Formula  Symmetry  System  Theory  Result
CsKAgSb  P2₁/m  -  r2SCAN+rVV10  volume 37 A^3/atom
La5Te5S2  C2/m  -  r2SCAN+rVV10  average Bader charge of La 1.75 e; average Bader charge of Te -1.22 e; average Bader charge of S -1.32 e
NbMoB₃  Cmcm  -  r2SCAN meta-GGA  unscreened Drude plasma frequency ħω_p 5.38 eV; minimum principal-axis bare plasma energy ħω_p,min 3.64 eV; plasmonic quality factor −ε1/ε2 at 633 nm 0.64; absorptance averaged over the solar spectrum in the opaque limit 33 %; visible light transmittance of a 10 nm film 23 %; average interband dielectric loss factor ε″ over the 800–2500 nm band 59
copper(II) selenide  P6₃mc  -  r2SCAN meta-GGA  main component Vzz of the EFG tensor at Cu -2.26 ×10²¹ V/m²; copper electric field gradient (EFG) asymmetry parameter 0.00; magnitude of CQ(Cu) 12.0 MHz; highest nuclear quadrupole resonance frequency of copper 6.02 MHz; main component Vzz of the EFG tensor at Se -7.57 ×10²¹ V/m²; selenium electric field gradient (EFG) asymmetry parameter 0.00
BaAgGe₂  Cmcm  -  r2SCAN meta-GGA  g(EF) 0.27 per eV per atom
Ti₂PtAl  F4̄3m  -  r2SCAN meta-GGA  n(Ti 3d) per atom summed over filled states 3.0; EF-referenced center of mass of the occupied Ti 3d partial DOS -1.92 eV; n(Pt 5d) per atom summed over filled states 8.9; EF-referenced center of mass of the occupied Pt 5d partial DOS -4.46 eV; n(Al 3p) per atom summed over filled states 2.6; EF-referenced center of mass of the occupied Al 3p partial DOS -3.40 eV
InPuSn2Br8  P-1  119Sn Mössbauer spectrum  r2SCAN meta-GGA  Sn isomer shift relative to CaSnO₃ or SnO₂ 3.99 mm/s; nuclear quadrupole splitting of Sn 0.92 mm/s; main component Vzz of the EFG tensor at Sn -11.1 ×10²¹ V/m²; tin electric field gradient (EFG) asymmetry parameter 0.19
Cs₃NaAg₂F₉  P3̄m1  -  r2SCAN meta-GGA  average Bader volume of Cs 31.0 Å^3; average Bader volume of Na 8.2 Å^3; average Bader volume of Ag 13.3 Å^3; average Bader volume of F 14.5 Å^3
Y₄GaC₂S  P6̄m2  -  r2SCAN meta-GGA  lightness in the CIE L*a*b* color space 69; a* (CIELAB colour) -1; CIELAB b* (+ yellow, − blue) 18; C* 18
NdRhSi3  I4mm  -  r2SCAN meta-GGA  resistivity–mean free path product along the worst axis 20.6 ×10⁻¹⁶ Ω m²
Ti₃TaZn₂  Pmmm  -  r2SCAN meta-GGA  volume 16 A^3/atom
Mg₅In₂Ga₅  C2/m  -  r2SCAN meta-GGA  spectral extent of optical hyperbolicity 0.00 eV; average interband dielectric loss factor ε″ over the 800–2500 nm band 76